Calculated properties

Compound & Symmetry & Case & Method & Remark & net magnetization [Bohr magnetons per atom] \\
\hline
Y2CoAl & P4/mmm & - & OFR2 & - & 0.20 \\
orthorhombic Br3 Fe1 Tl1 & Pnma & - & optPBE-vdW & - & 0.80 \\
(1 1 0)-oriented tetragonal Fe4 Ni3 Pd2 Pt1 surface & P4mm & 5.5 Å thick film & PBEsol & - & 1.48 \\
(1 0 0)-oriented monoclinic Co2 Ir1 surface & C2/m & 8.9 Å thick film & PBEsol & - & 1.23 \\
tetragonal Ge2 Mn1 Ni1 Y1 & I-4m2 & - & LDA & - & 0.58 \\
orthorhombic Ag1 Ce1 Si2 & Cmcm & - & BEEF-vdW & - & 0.18 \\
(0 1 0)-oriented monoclinic Ca2 O6 Os1 Sc1 surface & P2_1/c & 8.4 Å thick film & HISS & not the ground state & 0.30 \\
(11-20)-oriented delafossite PdCoO2 surface & - & 7.0 Å thick film & PBEsol & - & 0.18 \\
(0 0 1)-oriented monoclinic Ni5 Pd2 Pt2 surface & C2/m & 11.0 Å thick film & HISS & doubtful: the run may have ended in a false, metastable or unconverged electronic or spin state & 0.73 \\
monoclinic P1 S4 V1 & C2/m & - & LDA & - & 0.00 \\
orthorhombic Au5 Cu6 Mn1 & Immm & - & HSE06 & - & 0.37 \\
CoPt5 & P-62m & - & WC & - & 0.61 \\
(1 0 1)-oriented tetragonal Fe1 O1 Pd1 Te1 surface & P4/nmm & 3.5 Å thick film & BEEF-vdW & doubtful: the cells may differ in a second way, such as a distortion that only some of them made, so their differences needn't come from the stated change & 0.85 \\
N1 Ni6 Zn2 & - & (111) film, about 12 Å thick, orientation given in the ordered crystal's axes, with cobalt in place of the outermost nickel & PBEsol & - & 0.22 \\
monoclinic Fe1 Ni5 & P2/m & - & PBEsol & - & 0.96 \\
(0 1 0)-oriented triclinic Ag2 Au8 Cr1 surface & P-1 & 9.8 Å thick film & HSE06 & not the ground state & 0.43 \\
tetragonal Mn1 Si1 Sm1 & P4/nmm & - & PBEsol & - & 2.62 \\
(0 1 0)-oriented orthorhombic Fe3 Ni1 surface & Immm & 9.8 Å thick film & PBEsol & - & 2.20 \\
tetragonal Co1 Mn1 Te2 & P-4m2 & sheet, layer number N = 1 & rVV10 & doubtful: the cells may be in different spin or electronic states, so their differences needn't come from the stated change & 0.90 \\
(0 0 1)-oriented monoclinic Al1 Fe2 Pd8 surface & C2/m & 17.4 Å thick film & r2SCAN & - & 0.77 \\
(1 1 0)-oriented cubic Cr1 Cs2 F6 Na1 surface & Fm-3m & 12.2 Å thick film & LDA+U & - & 0.30 \\
(11-20)-oriented rhombohedral Ba1 F6 Os1 surface & R-3 & 3.7 Å thick film & PBEsol & - & 0.25 \\
(0 1 0)-oriented orthorhombic Co3 Mn2 Ta1 surface & Cmmm & 6.2 Å thick film & PBEsol & - & 1.37 \\
(1 1 0)-oriented full-Heusler TiFe2Si surface & - & 4.0 Å thick film & LDA & - & 0.34 \\
(0 1 0)-oriented orthorhombic Nb1 O4 V1 surface & Pbcn & 11.5 Å thick film & PBEsol & - & 0.33 \\
IrCo2NiGa4 & R-3m & (11-20) surface, 6.2 Å film & HSE06 & - & 0.43 \\
(0 0 1)-oriented monoclinic F4 Mg1 Mn1 surface & C2/c & 5.5 Å thick film & PBEsol & - & 0.83 \\
tetragonal Fe1 Mn1 S2 & P-4m2 & sheet, 2 layers thick & HSEsol & - & 1.75 \\
RhNi3 & Pmmn & (100) surface, 8.2 Å film & r2SCAN & - & 0.89 \\
FeCu2Al2In2 & F222 & - & TM & - & 0.23 \\
Rh4Co & R-3m & (10-11) surface, 4.6 Å film & r2SCAN & - & 1.16 \\
C15b HfNi5 & - & - & rVV10 & - & 0.00 \\